Computed values

transition-state theory on ωB97M-V//r²SCAN+rVV10 run on amorphous SiO2 with 4.1 OH per nm², reaction [C4H10O3P]* + Ru(tmm)(CO)3 → [C4H10O3P]Ru(tmm)(CO)2* + CO (Ru(tmm)(CO)3 = tricarbonyl(trimethylenemethane)ruthenium) at a full inhibitor layer of butylphosphonic acid (bound by BuPO3H2 + OH* → PC4H10O3* + H2O; 3.4 per nm²), 1.45 nm² cell, gas at 10 Pa (remark: not checked against measurements; one patch of a glass that a learned potential made; the slab has a lower form; with estimated vibrations) finished: −k_B d ln k_des/d(1/T) of the gaseous product at 250 °C = 0.35 eV, log10(k_des/s⁻¹) of the gaseous product at 250 °C = 11.8